formula  symmetry  case  theory  remark  result
MgCu<sub>2</sub>SnTe<sub>4</sub>  P-42m, tetragonal  neutral antisite Te on the Sn sublattice (Te<sub>Sn</sub>), 32-atom supercell  HISS  -  DOS within ~0.4 eV of E<sub>F</sub> 0.048 states/eV per atom
Ba<sub>8</sub>Pd<sub>3</sub>P  R-3m, rhombohedral  -  PBEsol  -  DOS within ~0.4 eV of E<sub>F</sub> 0.790 states/eV per atom
Ta<sub>3</sub>W  P4/mmm, tetragonal  neutral Ta vacancy (V<sub>Ta</sub>) (next to 8 Ta), 32-atom supercell  PBEsol  -  DOS within ~0.4 eV of E<sub>F</sub> 1.019 states/eV per atom
Hf<sub>5</sub>NiSb<sub>3</sub>  P6<sub>3</sub>/mcm, hexagonal  -  HSE06  -  DOS within ~0.4 eV of E<sub>F</sub> 0.499 states/eV per atom
Sr<sub>3</sub>Ca<sub>2</sub>Sb<sub>3</sub>  P6<sub>3</sub>/mcm, hexagonal  -  HSE06  -  DOS within ~0.4 eV of E<sub>F</sub> 0.241 states/eV per atom
Ta<sub>4</sub>AuSiC<sub>2</sub>  P-6m2, hexagonal  Cd substitutional on Au (Cd<sub>Au</sub>), substitution level 1/4  r²SCAN+SOC  -  DOS within ~0.4 eV of E<sub>F</sub> 0.395 states/eV per atom
Zr3TiWSi3  P-6c2  Hf substituting for Zr, 1 in 12  LDA  -  DOS within ~0.4 eV of E<sub>F</sub> 0.619 states/eV per atom
HfZrAsP  P63mc  Ti substituting for Zr, 1 in 8  optB88-vdW  -  DOS within ~0.4 eV of E<sub>F</sub> 0.294 states/eV per atom
Ti<sub>6</sub>Bi<sub>2</sub>N  P-3m1, trigonal  neutral H in an interstitial position (H<sub>i</sub>), 27-atom supercell  HSE12  -  DOS within ~0.4 eV of E<sub>F</sub> 0.497 states/eV per atom
Hf<sub>3</sub>VC<sub>4</sub>  Pm-3m, cubic  Mn substitutional on Hf (Mn<sub>Hf</sub>), substitution level 1/12  HSE06  -  DOS within ~0.4 eV of E<sub>F</sub> 0.193 states/eV per atom; spin polarisation near the Fermi level 9.13 %; total magnetic moment per cell 3.211 μB; largest local magnetic moment (spin contribution) 3.129 μB
Al4Hf2ZrC6  R3m  neutral C vacancy (site 3 of 6), 52-atom cell  HSE06  -  DOS within ~0.4 eV of E<sub>F</sub> 0.116 states/eV per atom
Ti<sub>3</sub>Cu<sub>2</sub>O  P4<sub>1</sub>32, cubic  neutral Cu vacancy (V<sub>Cu</sub>), 24-atom supercell  LDA  -  DOS within ~0.4 eV of E<sub>F</sub> 0.981 states/eV per atom
Sb<sub>3</sub>Te<sub>2</sub>  R-3m, rhombohedral  neutral antisite Sb on the Te sublattice (Sb<sub>Te</sub>), 65-atom supercell  SOGGA  -  DOS within ~0.4 eV of E<sub>F</sub> 0.526 states/eV per atom
HfPtSe<sub>2</sub>Te<sub>2</sub>  P-3m1, trigonal  -  HSEsol  -  DOS within ~0.4 eV of E<sub>F</sub> 0.117 states/eV per atom
Ba<sub>6</sub>RhPd<sub>2</sub>Au  R3, rhombohedral  Zn substitutional on Rh (Zn<sub>Rh</sub>), substitution level 1/4  PBEsol  -  DOS within ~0.4 eV of E<sub>F</sub> 0.644 states/eV per atom
Cu3Ag2Al4  Imm2  -  r2SCAN  -  DOS within ~0.4 eV of E<sub>F</sub> 0.285 states/eV per atom; ΔH<sub>mix</sub> relative to Cu<sub>5</sub>Al<sub>4</sub> (I4/mmm) and Ag<sub>5</sub>Al<sub>4</sub> (I4/mmm) 50.34 meV per atom
Be4B  P4/nmm  neutral B vacancy, 40-atom cell  LDA  -  DOS within ~0.4 eV of E<sub>F</sub> 0.128 states/eV per atom
PdCuAu<sub>6</sub>  I4/mmm, tetragonal  -  PBEsol  doubtful: it relaxed to a cell whose proportions differ from the given one's by over 8%  DOS within ~0.4 eV of E<sub>F</sub> 0.348 states/eV per atom
Mn2FeSi  I4/mmm  neutral Fe vacancy, 32-atom cell  PBEsol  doubtful  DOS within ~0.4 eV of E<sub>F</sub> 0.902 states/eV per atom; spin polarisation near the Fermi level 72.45 %; total magnetic moment per cell 14.04 μB; largest local magnetic moment (spin contribution) 2.374 μB
RhHg<sub>2</sub>  P4/mmm, tetragonal  Cd substitutional on Hg (Cd<sub>Hg</sub>), substitution level 1/16  TM  -  DOS within ~0.4 eV of E<sub>F</sub> 0.419 states/eV per atom
MgLa<sub>4</sub>Zn  P4/mmm, tetragonal  Sn substitutional on Mg (Sn<sub>Mg</sub>), substitution level 1/4  rev-vdW-DF2  doubtful: it relaxed to a cell whose proportions differ from the given one's by over 8%  DOS within ~0.4 eV of E<sub>F</sub> 1.211 states/eV per atom
BaMgZn<sub>2</sub>Al<sub>2</sub>  P-3m1, trigonal  neutral Mg vacancy (V<sub>Mg</sub>), 24-atom supercell  AM05  -  DOS within ~0.4 eV of E<sub>F</sub> 0.482 states/eV per atom
CrIr7  Fm-3m  -  LDA  -  DOS within ~0.4 eV of E<sub>F</sub> 0.913 states/eV per atom; spin polarisation near the Fermi level 9.23 %; largest local magnetic moment (spin contribution) 1.165 μB
Ba<sub>2</sub>CaAu  R3m, rhombohedral  -  PBEsol  -  DOS within ~0.4 eV of E<sub>F</sub> 1.084 states/eV per atom